compound & symmetry & functional & remark & result & experiment \\
\hline
tetragonal Pb$_2$SnF$_6$ & P4/nmm & DFT-HSE06 & - & theoretical min. direct gap 4.47 eV & - \\
trigonal Ba$_2$CoRhN$_2$ & P$\bar{3}$m1 & r2SCAN+rVV10 & - & formation energy per atom -0.54 eV atom⁻¹ & - \\
Cs$_2$LiGdCl$_6$ elpasolite & - & DFT-HSE06 & - & theoretical E$_{gap}$ 6.13 eV & - \\
CdSi2Te & P2221 & DFT-r2SCAN & - & elastic shear modulus 22 GPa; Young's modulus (Y) 59 GPa & - \\
monoclinic MgCoWCl$_7$ & P2/c & r2SCAN+U+rVV10 & the magnetic order is undecided & maximum local magnetic moment 2.67 μB; magnetization 0.00 T & - \\
orthorhombic CaNiSi$_2$ & Cmcm & DFT-r2SCAN & - & average volume per atom 16.7 Å3/atom & - \\
hexagonal Mo$_2$SiS & P$\bar{6}$m2 & DFT-PBE & - & average volume per atom 14.8 Å3/atom & - \\
orthorhombic Co(OH)$_2$ & P2$_1$2$_1$2$_1$ & r2SCAN+rVV10 & - & ρ$_{calc}$ 3.08 g/cm^3; cohesive energy 4.12 eV atom⁻¹ & Co(OH)2 (β, C6 type, P-3m1): density 3.81 g/cm³ \\
cubic Gd$_2$ZnS$_4$ & Fd$\bar{3}$m & DFT-PBE & - & theoretical E$_{gap}$ 0.73 eV & - \\
orthorhombic CePtSi & Imm2 & DFT-r2SCAN & - & formation energy per atom -1.17 eV atom⁻¹ & - \\
thiospinel Ni2CoS4 & Fd-3m & DFT-r2SCAN & - & net magnetization 0.10 μ_B/atom & - \\
rhombohedral NaCu$_3$Te$_2$ & R$\bar{3}$m & DFT-r2SCAN & - & r2SCAN high-frequency relative permittivity 10.07 & - \\